Computed values

crystal & space group & system & functional & remark & result \\
\hline
reaction Ru(Me-amd)2(CO)2(g) + 2/5 (CH3)3CNH2(g) → Ru(s) + 16/5 CH3NHCHCH2(g) + 2 CO(g) + 3/5 N2(g) & - & Me-amd: N,N'-dimethylacetamidinate & r2SCAN+rVV10//rev-vdW-DF2 & this method missed its lab check, putting depositions too far uphill & Gibbs reaction energy at 300 °C, all gases at 1 bar each 0.12 eV \\
substitutional Pd on one Si site 4.2 Å below the Si-terminated TaSi$_{2}$(10$\bar{1}$2) surface & - & - & r2SCAN+rVV10 on rescaled rev-vdW-DF2 geometries & the same calculation in rev-vdW-DF2 missed its lab check on pure metals & formation energy of substitutional Pd on the Si site (referenced to the elemental solids) 1.37 eV \\
bilayer GaSe (parallel, AbbA BccB → AbbA CaaC sliding) & - & compressed along the stacking direction at 4 GPa, stacking written bottom first, anions in caps & optB86b-vdW & not checked against measurements; sensitive to the choice of valence shells & interlayer slip barrier 49.75 meV per unit cell; energy barrier per unit area for interlayer sliding 4.035 meV/Å²; max. interlayer shear stress 925 MPa \\
gaseous Hf(OH)F3 & - & - & ωB97X-D3(BJ) & - & dipole moment 2.73 D \\
clean m-HfO$_{2}$($\bar{1}$11) & - & C atom (in C11H10Co2O5; bonded to O and Co, and to Hf of the surface) of the adsorbed product of the step CCTBA → CO* + C11H10Co2O5* (CCTBA dissociates at its Co-C bond), surface coverage 0.76 nm⁻² & r2SCAN+rVV10 & the product may have lower forms & interatomic distance between bonded C and O atoms 1.15 Å; interatomic distance between bonded C and Co atoms 1.78 Å; adsorbate–surface C–Hf bond length 2.82 Å; vertical position with respect to the top non-H surface atom prior to adsorption 1.7 Å \\
zinc blende GaAs & - & $\mathrm{O_{As}}$-$\mathrm{Mg_{Ga}}$ pair, q = -2, point group Cs & HSE06 at r2SCAN's lattice & - & average O–Ga bond length (2 bonds of the defect O, 64-site supercell, single k-point) 1.908 Å; length of the Mg–O bond at the defect center in a supercell of 64 lattice sites with single-k-point sampling 2.010 Å \\
Hf[N(CH3)2]4 adsorbed on a bare TiC(100) slab & - & coverage 0.82 × 10¹⁴ cm⁻², molecular state & r2SCAN+rVV10 & - & sum of the net atomic Bader charges over the adsorbate -0.11 e; ΔWF on adsorption -0.82 eV \\
Al$_{4}$Sb$_{3}$As & P$\bar{4}$3m & point defect $\mathrm{I_{As}}$, ordered alloy & r2SCAN+rVV10 with HSE06 band edges & a charge may not be stable; such peaks were too low in GaN & vertical emission energy for radiative hole capture by the +1 state 0.58 eV \\
MoO$_{2}$Br$_{2}$* dissociation to MoOBr$_{2}$* + O* on Si/Mo(321) with 5.4 Si atoms/nm² & - & surface cell area 1.11 nm² & RPBE//rev-vdW-DF2 & it may split as it lands & E$_{a}$ from the adsorbed reactant 0.39 eV \\
Ge(100)-(2×1) with coadsorbed SH and H (one pair per dimer, all SH along one edge of the dimer row) & - & band of the Ge-S stretch of SH bonded to Ge (2 modes per cell) at the reacting site before the step S-H* + MoO2Cl2 → S-MoO2Cl* + HCl, cell area 1.3 nm² & rev-vdW-DF2 & - & harmonic band position averaged over modes with intensities as weights 360 cm⁻¹ \\
amorphous InZnO_x (In/Zn = 2/1) & - & O atom (neighbours Zn at 1.97 Å (which has 4 O), In at 2.05 Å (6 O), In at 2.15 Å (5 O), Zn at 2.30 Å (5 O)), pristine structure from quench run 1, 1 eV line broadening, absolute energy scale set by the measured peak of ZnO & r2SCAN with half a core hole & not checked against measurements; a learned potential made the glass & O K-edge σ$_{abs}$ at peak 1 of 3 0.97 Mb; O K-edge XANES peak height (absolute cross section, 2nd of 3 peaks) 0.87 Mb; absolute height of the 3rd of 3 oxygen K-edge absorption peaks 1.09 Mb \\
SiH$_{3}$SiHSiH$_{3}$ adsorbed on Si-terminated Mo$_{3}$Si(110) precovered with 14.8 F per nm² & - & surface cell area 1.35 nm² & optB88-vdW//rev-vdW-DF2 & the same calculation in rev-vdW-DF2 missed its lab check on clean surfaces; the surface itself rearranges; the layer rearranges into a lower form than its reference; an adsorbate has partly split; may include a further rebuilding of the surface & adsorption energy relative to that on the clean surface (positive = destabilized) 1.99 eV \\
tungsten at the coincidence-lattice interface of copper (111) with the titanium-terminated (111) face of TiN & - & Γ = 1/0.66 atoms/nm², 4:3 interface supercell, twisted by 30°, TiN lattice strained -2.4% and -2.4% & RPBE & the same calculation in r2SCAN missed its lab check; an idealized interface, with no sites tried inside the TiN; the conductor would break within itself first & Rice-Wang change in work of separation per solute atom, solute on the Cu fracture surface (negative if embrittling) 0.91 eV \\
hydroxylated wurtzite ZnO(0001), with 5.6 bridging OH per nm² & - & Sn atom (in C5H14NOSn; bonded to O, C and N, and to 2 O of the surface) of the adsorbed product of the step O-Sn(iPr)(NMe2)2* + H2O → O-Sn(iPr)(NMe2)(OH)* + HNMe2 (earlier: Sn(iPr)(NMe2)3 binds at O-H and loses NMe2 as HNMe2), coverage 0.92 per nm² & HSE06 ΔSCF on r2SCAN+rVV10 geometries & its lab check passed, but had no case like this; the slab has an unscreened polarization field; the slab's own field lowers the top's lines by roughly 0.2 eV against the substrate's; its calibration, in a metal, may not carry over; the product may have lower forms & binding energy E$_{b}$ of the tin 3d5/2 level with respect to the vacuum level of the surface without adsorbates (calibrated to one measured line) 489.31 eV \\
Cu(100) slab, initially bare, with F surface coverage of 15.8 atoms per square nanometre & - & removal of one surface atom as CuF2(g), 1.01 nm² surface cell & RPBE//r2SCAN+rVV10 & not checked against measurements; a rebuilt layer, which a real surface needn't reach; an upper bound & removal energy at the easiest site found, with any ligands taken from the surface 1.45 eV \\
amorphous GaZnO_x (Ga/Zn = 2/1) & - & O atom (neighbours Ga at 1.84 Å (which has 4 O), Ga at 1.87 Å (4 O), Zn at 1.93 Å (4 O)), pristine structure from quench run 5, 1 eV line broadening, absolute energy scale set by the measured peak of ZnO & r2SCAN with half a core hole & such values missed their lab check; a learned potential made the glass & X-ray absorption onset E$_{onset}$ at the O K edge (0.25 Mb criterion) 532.70 eV; O K-edge XAS centroid (528–548 eV) 539.28 eV; oxygen K-edge absorption peak energy (1st of 3 peaks) 534.6 eV; energy of the 2nd of 3 maxima in the oxygen K-edge X-ray absorption spectrum 538.4 eV; photon energy at the 3rd of 3 O K-edge absorption maxima 540.2 eV \\
wurtzite AlN & P63mc & Hf on Al's site next to Y on Al's site, charge 0, spin 1/2, about C1 symmetry, nucleus: Al with 4 N at 1.88 to 1.89 Å, 5.31 Å from the atom with the most spin & PBEsol on HSE06 geometries & - & ²⁷Al nuclear quadrupole coupling constant (NQCC) 1.65 MHz; Voronoi spin population of the atom 0.008 electrons \\
silicon adatom on the (100) surface of iridium & - & - & rev-vdW-DF2 & - & shortest Si-Ir distance (adsorbate Si, surface Ir) 2.41 Å \\
the gas-phase addition VOCl3 + BCl3 → V(BCl2O)Cl4 & - & - & ωB97M-V//ωB97X-D3(BJ) & - & κ$_{Eckart}$ (highest TS, 100 °C) 1; κ$_{Eckart}$ (highest TS, 200 °C) 1; κ$_{Eckart}$ (highest TS, 300 °C) 1; κ$_{Eckart}$ (highest TS, 400 °C) 1 \\
α-GeTe & R3m & interstitial Au & HSE06 & a lower state may be missing; spin-orbit coupling matters here, and is left out; less sure for a partly filled d or f shell; this method missed its lab check & (+/−) charge transition level above the VBM 0.46 eV; (+/−) charge transition level below the CBM 0.26 eV \\
tetragonal (P42/nmc) HfO2 with Ca on 6.25% of the cation sites and compensating vacancies on 3.12% of the O sites & - & clamped to the polar phase's (001) plane at 0% biaxial strain, in its own lowest orientation, one quasi-random Hf30Ca2O62 cell & HSE06 on r2SCAN+rVV10 geometries & not checked against measurements; the tetragonal cell is distorted, and is tetragonal only on average & highest occupied level relative to that of the polar Pca2_1 film, aligned at the anions 0.02 eV; anion-aligned conduction band edge, with the polar Pca21 film's conduction band edge as zero 0.66 eV \\
gas-phase acac-for-silyl exchange Pt(acac)2 + SiHCl$_{3}$ → Pt(SiCl$_{3}$)(acac) + Hacac & - & Hacac: acetylacetone (enol), acac: acetylacetonate & ωB97X-D3(BJ) & - & Pt–O bond distance (reacting bond, first reactant) 1.99 Å; first-reactant Mayer bond order for the Pt–O bond that undergoes reaction 1.21; Hirshfeld atomic charge on platinum in reactant 1 0.34 e; R_H–Si (reacting bond in reactant 2) 1.47 Å; second-reactant Mayer bond order for the H–Si bond that undergoes reaction 0.94 \\
amorphous ZrO$_{2}$ with one added Mo atom & - & E$_{F}$ halfway between the valence and conduction band edges & DD-PBE0 on r2SCAN geometries & not checked against measurements; a learned potential made the glass & ground-state charge state 4 e \\
MoN & Pnma & In dissolved, chemical potentials bounded by the elemental phases or spontaneous vacancy formation, competing compounds not considered & r2SCAN & not checked against measurements; the perfect host can distort, which makes this less sure; this route is in doubt & activation energy for interstitial diffusion at equilibrium under Mo-rich conditions, referenced to the most stable site 10.72 eV; activation energy for interstitial diffusion at equilibrium under N-rich conditions, referenced to the most stable site 11.75 eV \\